Simulation summary

elementary step CH3CH* + * → CH3* + CH* on Mo(321) / harmonic transition-state theory on RPBE//rev-vdW-DF2 / lg(k_fwd/s⁻¹) at 200 °C: 4.8 / lg(k_fwd/s⁻¹) at 300 °C: 6.2 / lg(k_fwd/s⁻¹) at 400 °C: 7.3 / log10 of the reverse rate constant in s⁻¹ at 300 °C, per site at unit coverages: -2.6
reaction C6H6* → CHCHCHCHCHCH* on Co(0001) / harmonic transition-state theory on rev-vdW-DF2 (remark: this method missed its lab check on barriers) / lg(k_fwd/s⁻¹) at 200 °C: 2.9 / lg(k_fwd/s⁻¹) at 300 °C: 4.6 / lg(k_fwd/s⁻¹) at 400 °C: 5.7 / log10(k_rev/s⁻¹) at 300 °C: 9.6 / log10 of the reactive sticking coefficient at 300 °C: 0.0
Langmuir–Hinshelwood step cyclo[C(CH(CH3)2)CH(O)CHC(CH2)CHCH](a) + O(a) → cyclo[C(C(CH3)2)CH(O)CHC(CH2)CHCH](a) + OH(a) over Ru(0001) / harmonic transition-state theory on RPBE//rev-vdW-DF2 / log10 of the forward rate constant in s⁻¹ at 200 °C, per site at unit coverages: -2.3 / log10 of the forward rate constant in s⁻¹ at 300 °C, per site at unit coverages: 0.4 / log10 of the forward rate constant in s⁻¹ at 400 °C, per site at unit coverages: 2.3 / log10 of the reverse rate constant in s⁻¹ at 300 °C, per site at unit coverages: 8.6
HCN(a) → CN(a) + H(a) on the Si-terminated (110) face of Mo3Si / harmonic transition-state theory on optB88-vdW//rev-vdW-DF2 (remark: the same calculation in rev-vdW-DF2 missed its lab check on barriers) / lg(k_fwd/s⁻¹) at 200 °C: 4.7 / lg(k_fwd/s⁻¹) at 300 °C: 6.3 / lg(k_fwd/s⁻¹) at 400 °C: 7.4 / log10 of the reverse rate constant in s⁻¹ at 300 °C, per site at unit coverages: 11.9 / log10 of the reactive sticking coefficient at 300 °C: 0.0
β-Mo2N(001) surface reaction Mo(NH2)F2(ad) + H(ad) → Mo(NH2)F(ad) + HF(ad) (Mo/N termination) / harmonic transition-state theory on optB88-vdW//rev-vdW-DF2 (remark: the same calculation in rev-vdW-DF2 missed its lab check on barriers) / log10 of the forward rate constant in s⁻¹ at 200 °C, per site at unit coverages: -3.6 / log10 of the forward rate constant in s⁻¹ at 300 °C, per site at unit coverages: -0.7 / log10 of the forward rate constant in s⁻¹ at 400 °C, per site at unit coverages: 1.4 / log10 of the reverse rate constant in s⁻¹ at 300 °C, per site at unit coverages: 11.6
SiBrN(CH3)2(ads) → SiN(CH3)2(ads) + Br(ads) on hexagonal MoSi2(10-11) (Si termination) / harmonic transition-state theory on r2SCAN+rVV10//rev-vdW-DF2 (remark: the same calculation in rev-vdW-DF2 missed its lab check on barriers) / lg(k_fwd/s⁻¹) at 200 °C: 7.0 / lg(k_fwd/s⁻¹) at 300 °C: 8.1 / lg(k_fwd/s⁻¹) at 400 °C: 8.9
Ti(HBr)(NH)* formation from Ti(NH2)Br* on N/Ti-terminated TiN(100) / harmonic transition-state theory on rev-vdW-DF2 (remark: this method missed its lab check on barriers) / lg(k_fwd/s⁻¹) at 200 °C: -17.4 / lg(k_fwd/s⁻¹) at 300 °C: -11.7 / lg(k_fwd/s⁻¹) at 400 °C: -7.7 / log10(k_rev/s⁻¹) at 300 °C: 11.5
the reaction cyclo[CH2CH2CHCHCH]* → CpH* + H* on Cu(111) / harmonic transition-state theory on optB88-vdW//rev-vdW-DF2 (remark: the same calculation in rev-vdW-DF2 missed its lab check on barriers) / lg(k_fwd/s⁻¹) at 200 °C: 7.7 / lg(k_fwd/s⁻¹) at 300 °C: 8.7 / lg(k_fwd/s⁻¹) at 400 °C: 9.4 / log10 of the reverse rate constant in s⁻¹ at 300 °C, per site at unit coverages: 8.9
surface reaction AlHF2_ads → AlHF_ads + F_ads on CoAl(110), Al/Co termination / harmonic transition-state theory on optB88-vdW//rev-vdW-DF2 (remark: the same calculation in rev-vdW-DF2 missed its lab check on barriers) / lg(k_fwd/s⁻¹) at 200 °C: 5.4 / lg(k_fwd/s⁻¹) at 300 °C: 6.8 / lg(k_fwd/s⁻¹) at 400 °C: 7.7 / log10 of the reverse rate constant in s⁻¹ at 300 °C, per site at unit coverages: 12.1 / log10 of the reactive sticking coefficient at 300 °C: 0.0
*AlCl2F → *AlClF + *Cl on the Al/Ni-terminated NiAl(110) facet / harmonic transition-state theory on optB88-vdW//rev-vdW-DF2 (remark: the same calculation in rev-vdW-DF2 missed its lab check on barriers) / lg(k_fwd/s⁻¹) at 200 °C: 9.0 / lg(k_fwd/s⁻¹) at 300 °C: 9.7 / lg(k_fwd/s⁻¹) at 400 °C: 10.2 / log10 of the reverse rate constant in s⁻¹ at 300 °C, per site at unit coverages: 12.3 / log10 of the reactive sticking coefficient at 300 °C: 0.0
the reaction CH3C(CH2)CH2* → CH3C(CH)CH2* + H* on W(110) / harmonic transition-state theory on rev-vdW-DF2 (remark: this method missed its lab check on barriers) / lg(k_fwd/s⁻¹) at 200 °C: 10.3 / lg(k_fwd/s⁻¹) at 300 °C: 10.9 / lg(k_fwd/s⁻¹) at 400 °C: 11.3 / log10 of the reverse rate constant in s⁻¹ at 300 °C, per site at unit coverages: 5.8
surface reaction SiH2CH3* → CH3* + SiH2* on the Si termination of HfSi(210) indexed with b < c < a / harmonic transition-state theory on optB88-vdW//rev-vdW-DF2 (remark: the same calculation in rev-vdW-DF2 missed its lab check on barriers; the barrier may be far too high, as the path may not begin at the reactant's lowest pose) / lg(k_fwd/s⁻¹) at 200 °C: 0.4 / lg(k_fwd/s⁻¹) at 300 °C: 2.6 / lg(k_fwd/s⁻¹) at 400 °C: 4.1 / log10 of the reverse rate constant in s⁻¹ at 300 °C, per site at unit coverages: 8.5
the reaction SiF4* → SiF3* + F* on Si-terminated CoSi2(111) / harmonic transition-state theory on r2SCAN+rVV10//rev-vdW-DF2 (remark: the same calculation in rev-vdW-DF2 missed its lab check on barriers) / lg(k_fwd/s⁻¹) at 200 °C: 0.6 / lg(k_fwd/s⁻¹) at 300 °C: 2.6 / lg(k_fwd/s⁻¹) at 400 °C: 4.0 / log10 of the reverse rate constant in s⁻¹ at 300 °C, per site at unit coverages: -1.8 / log10 of the reactive sticking coefficient at 300 °C: -10.3
reaction of adsorbed AlH3Cl with adsorbed IrCl2 to form adsorbed AlH2Cl and IrHCl2 on Ir(111) / harmonic transition-state theory on optB88-vdW//rev-vdW-DF2 (remark: the same calculation in rev-vdW-DF2 missed its lab check on barriers; a bond is so stretched that an adsorbate may be little more than its pieces; the barrier may be far too high, as the path may not begin at the reactant's lowest pose; only an estimate, as no saddle converged) / log10 of the forward rate constant in s⁻¹ at 200 °C, per site at unit coverages: 7.5 / log10 of the forward rate constant in s⁻¹ at 300 °C, per site at unit coverages: 8.3 / log10 of the forward rate constant in s⁻¹ at 400 °C, per site at unit coverages: 8.9 / log10 of the reverse rate constant in s⁻¹ at 300 °C, per site at unit coverages: 8.2
the reaction CH3N(C)CH2* + O* → CH3N(C)CH* + OH* on Ni(111) / harmonic transition-state theory on optB88-vdW//rev-vdW-DF2 (remark: the same calculation in rev-vdW-DF2 missed its lab check on barriers) / log10 of the forward rate constant in s⁻¹ at 200 °C, per site at unit coverages: 0.1 / log10 of the forward rate constant in s⁻¹ at 300 °C, per site at unit coverages: 2.5 / log10 of the forward rate constant in s⁻¹ at 400 °C, per site at unit coverages: 4.2 / log10 of the reverse rate constant in s⁻¹ at 300 °C, per site at unit coverages: 4.6
reaction SiBr* + H* → HBr* + Si* on Si-terminated C54-TiSi2(111) / harmonic transition-state theory on optB88-vdW//rev-vdW-DF2 (remark: the same calculation in rev-vdW-DF2 missed its lab check on barriers; only an estimate, as no saddle converged) / log10 of the forward rate constant in s⁻¹ at 200 °C, per site at unit coverages: -1.6 / log10 of the forward rate constant in s⁻¹ at 300 °C, per site at unit coverages: 1.1 / log10 of the forward rate constant in s⁻¹ at 400 °C, per site at unit coverages: 3.0